1. La3RuIn (P21/m): r²SCAN reflectivity (450 nm) 53 %, reflectivity (550 nm) 56 %, reflectivity (633 nm) 56 %, reflectivity (650 nm) 56 %
2. Cs$_{4}$H$_{2}$IBr (P2/m): r2SCAN+rVV10 avg. Bader vol. (Cs) 42.3 Å3, avg. Bader vol. (H) 23.0 Å3, avg. Bader vol. (I) 59.1 Å3, avg. Bader vol. (Br) 48.4 Å3
3. NiFeZr$_{6}$ (Amm2): r²SCAN n(Zr 4d) per atom summed over filled states 3.1, occupied Zr 4d band centre relative to E$_{F}$ -1.60 eV, n(Fe 3d) per atom summed over filled states 6.8, occupied Fe 3d band centre relative to E$_{F}$ -2.01 eV, n(Ni 3d) per atom summed over filled states 8.8, occupied Ni 3d band centre relative to E$_{F}$ -2.59 eV
4. InPd$_{2}$Mg$_{2}$ (R$\bar{3}$m): r²SCAN Pd NQCC (absolute value) 78.4 MHz, highest Pd NQR frequency 23.5 MHz, principal EFG component V$_{zz}$ at the In site 9.38 ×10²¹ V/m², asymmetry parameter η of the In EFG tensor 0.00, In NQCC (absolute value) 175 MHz, highest In NQR frequency 29.2 MHz
5. V$_{2}$PaLi$_{3}$S$_{6}$ (C2/m): r²SCAN net spin moment 0.00 Bohr magnetons per atom
6. Zn2MnN3 (Cmc21): r²SCAN maximum sphere-projected spin moment 1.62 μ_B, stabilization energy of the best altermagnetic state over the best competing magnetic state -55 meV per magnetic atom
7. Y8GeTe3S3 (R-3m): r2SCAN+rVV10 avg. Bader vol. (Y) 19.2 Å3, avg. Bader vol. (Ge) 33.4 Å3, avg. Bader vol. (Te) 40.1 Å3, avg. Bader vol. (S) 28.3 Å3
8. V$_{2}$HfNa$_{3}$Se$_{6}$ (C2/m): r²SCAN mean Bader charge on sodium atoms 0.85 e, mean Bader charge on hafnium atoms 2.13 e, mean Bader charge on vanadium atoms 1.36 e, mean Bader charge on selenium atoms -1.24 e